Simulation summary

the reaction Ru(chd)(CO)3* + O* → Ru(chd)(CO)2* + CO2* on Ru(0001) precovered with 7.5 O per nm², 1.59 nm² cell, chd: 1,3-cyclohexadiene
functional: harmonic transition-state theory on r²SCAN+rVV10//rev-vdW-DF2
remark: the same calculation in rev-vdW-DF2 missed its lab check on clean surfaces' barriers; the barrier may be too low, as DFT didn't follow the whole path; DFT didn't follow the whole path; may be too fast, as any rise to the separated fragments isn't counted
lg(kf/s⁻¹) at 200 °C, site-normalised, unit coverages: -9.6
lg(kf/s⁻¹) at 300 °C, site-normalised, unit coverages: -5.6
lg(kf/s⁻¹) at 400 °C, site-normalised, unit coverages: -2.7